{"compound": "Y₂B₃C", "space_group": "Imm2", "method": "r²SCAN+SOC", "density of electronic states g(E) within roughly 0.4 eV on either side of the Fermi level [states/eV per atom]": 0.217}
{"compound": "AuCu₅Al₂", "space_group": "I4/mmm", "method": "DFT-r2SCAN", "resistivity ρ at 300 K [μΩ·cm]": 5.5}
{"compound": "InAl₂N₃", "space_group": "Cmc2₁", "method": "DFT-PBEsol", "calculated smallest valence-to-conduction band gap at the same k-point [eV]": 2.246}
{"compound": "RbCs₂P", "space_group": "Fm3̄m", "method": "DFT-PBEsol", "formation enthalpy [eV per atom]": -0.12}
{"compound": "Ni₂Ga₂Sn", "space_group": "P3̄m1", "method": "PET-OMat-S (machine-learned potential)", "remark": "without LO-TO splitting", "highest optical phonon frequency at Γ [cm⁻¹]": 259}
{"compound": "Sc2Bi3Sb3S12", "space_group": "R3", "method": "SOGGA", "formation enthalpy [eV per atom]": -0.67}
{"compound": "NaIn3P2Te2", "space_group": "P-4m2", "system": "-1% biaxial strain in the (001) plane", "method": "DFT-HSE06", "atomic volume [Å³/atom]": 31.0}
{"compound": "SrAu₂Sn₂", "space_group": "I4/mmm", "method": "DFT-r2SCAN", "atomic volume [Å³/atom]": 25.3}
{"compound": "ordered FrRbAg₂Te₁.₅Se₀.₅", "space_group": "Cm", "method": "DFT-PBEsol", "transverse sound velocity vt of the polycrystalline aggregate [km/s]": 1.582, "ΘD (elastic) [K]": 161.7}
{"compound": "LiCu₂BiS₄", "space_group": "I4̄2m", "system": "+1.5% biaxial strain in the (001) plane", "method": "DFT-HSE06", "strain energy Es [meV atom⁻¹]": 1.529, "average in-plane normal stress (+ tensile, − compressive) [GPa]": 0.778}
{"compound": "Zr₂TiC", "space_group": "P6̄m2", "method": "BEEF-vdW", "density of electronic states g(E) within roughly 0.2 eV on either side of the Fermi level [states/eV per atom]": 0.662}
{"compound": "LaAlCl₆", "space_group": "Fm3̄m", "method": "PET-MAD-S 1.6 (machine-learned potential)", "GH [GPa]": 14.31, "Hill Young's modulus EH [GPa]": 38.64, "C11 [GPa]": 95.84, "C12 [GPa]": 16.51, "C44 [GPa]": 6.04, "ν_VRH": 0.350}
{"compound": "Al₂Si₂O₇", "space_group": "C2/m", "measured": "Al2Si2O7 (high-pressure phase): refractive index = 1.757 (at 589 nm, mean index, synthesised above about 100 kbar, possible OH content)", "method": "DFT-PBEsol", "mean high-frequency relative permittivity": 3.074, "isotropically averaged refractive index n(λ → ∞)": 1.753}
{"compound": "BeZn₄SeTe₄", "space_group": "Imm2", "system": "+1.5% biaxial strain in the (100) plane", "method": "PET-OMat-S+D3(BJ) (machine-learned potential)", "atomic volume [Å³/atom]": 26.3}
{"compound": "LaGaAl3", "space_group": "I4mm", "method": "OFR2", "calculated Eg [eV]": 0.00}
{"compound": "CsInCdBr₆", "space_group": "P312", "method": "DFT-PBEsol", "remark": "without LO-TO splitting", "highest optical phonon frequency at Γ [cm⁻¹]": 186}
{"compound": "MnFeO₃", "space_group": "R3", "method": "DFT-PBEsol", "lowest optical phonon frequency at Γ (imaginary shown as negative) [cm⁻¹]": 159.4}
{"compound": "CuAl₂SbSe₂", "space_group": "I4̄m2", "method": "DFT-PBEsol", "remark": "doubtful: the gap is so narrow that the bands may be crossed or inverted", "calculated Eg [eV]": 0.13}
{"compound": "BaLuO6I", "space_group": "P312", "system": "+1% biaxial strain in the (0001) plane", "method": "PBEsol+D3(BJ)", "strain energy Es [meV atom⁻¹]": 1.953, "average in-plane normal stress (+ tensile, − compressive) [GPa]": 2.025}
{"compound": "kesterite Cu2ZnGeS4", "space_group": "I-4", "system": "+1.5% biaxial strain in the (110) plane", "method": "MACE-MPA-0+D3(BJ) (machine-learned potential)", "atomic volume [Å³/atom]": 18.7}
{"compound": "GeCu", "space_group": "P63/mmc", "method": "DFT-r2SCAN", "density of electronic states g(E) within roughly 0.2 eV on either side of the Fermi level [states/eV per atom]": 0.325, "ħω_p (directional average) [eV]": 8.649, "ħω_p,ab [eV]": 8.962, "Drude plasma frequency for light polarized along c [eV]": 7.985, "mean ρ0 × λ over crystal directions [10⁻¹⁶ Ω m²]": 7.796, "basal-plane resistivity scaling figure of merit (ρ0λ) [10⁻¹⁶ Ω m²]": 7.370}
{"compound": "Sc2CuSn", "space_group": "P4/mmm", "method": "SevenNet-0 (machine-learned potential)", "remark": "doubtful: it relaxed to a cell whose proportions differ from the given one's by over 8%", "lowest optical phonon frequency at Γ (imaginary shown as negative) [cm⁻¹]": 58.88}
{"compound": "ZrRhNiCu", "space_group": "Pmmm", "system": "+4.5% uniaxial strain along [001], other dimensions held", "method": "DFT-PBEsol", "density of electronic states g(E) within roughly 0.2 eV on either side of the Fermi level [states/eV per atom]": 0.235, "Fermi-surface average of vF [10⁵ m/s]": 3.491, "strain energy Es [meV atom⁻¹]": 21.48, "tension-positive uniaxial stress [GPa]": 10.77}
{"compound": "B₄N₂PAs", "space_group": "P3m1", "method": "WC", "remark": "doubtful: it includes the strain energy of another functional's geometry", "formation enthalpy [eV per atom]": -0.15}
{"compound": "ordered In₀.₈Al₀.₂Sb₀.₆P₀.₄", "space_group": "Cm", "system": "-0.5% biaxial strain in the (001) plane", "method": "PET-OMAD-S (machine-learned potential)", "lowest optical phonon frequency at Γ (imaginary shown as negative) [cm⁻¹]": 37.05}
{"compound": "ordered Hg₀.₅Mg₀.₅S₀.₇₅Se₀.₂₅", "space_group": "Pmm2", "system": "on the lattice of Cd2Mg2S3Se", "method": "DFT-HSE06", "lowest optical phonon frequency at Γ (imaginary shown as negative) [cm⁻¹]": 27.30}
{"compound": "In₂Al₂AsBi₃", "space_group": "R3m", "method": "DFT-r2SCAN", "formation enthalpy [eV per atom]": -0.12}
{"compound": "Cs6OS2", "space_group": "P-3m1", "method": "optPBE-vdW", "GH [GPa]": 6.95, "Hill Young's modulus EH [GPa]": 18.49, "C11 [GPa]": 30.16, "C12 [GPa]": 9.93, "C13 [GPa]": 13.62, "C33 [GPa]": 27.72}
{"compound": "ordered In₀.₇₅Ga₀.₂₅P₀.₅As₀.₅", "space_group": "Amm2", "system": "+3.38% shear strain between [100] and [010]", "method": "r²SCAN-L", "strain energy Es [meV atom⁻¹]": 1.922, "stress in shear [GPa]": 0.713}
{"compound": "Mg₅ZnO₆", "space_group": "P3̄m1", "method": "DFT-HSE06", "calculated smallest valence-to-conduction band gap at the same k-point [eV]": 5.367}
{"compound": "ordered FrAuSe₀.₇₅S₀.₂₅", "space_group": "Imm2", "system": "at 4.5 GPa", "method": "DFT-PBEsol", "remark": "without LO-TO splitting", "highest optical phonon frequency at Γ [cm⁻¹]": 351}
{"compound": "TiZrGe", "space_group": "Ima2", "system": "on the lattice of TiNbGe", "method": "DFT-PBEsol", "density of electronic states g(E) within roughly 0.2 eV on either side of the Fermi level [states/eV per atom]": 0.538, "ħω_p (directional average) [eV]": 3.611, "mean ρ0 × λ over crystal directions [10⁻¹⁶ Ω m²]": 15.78}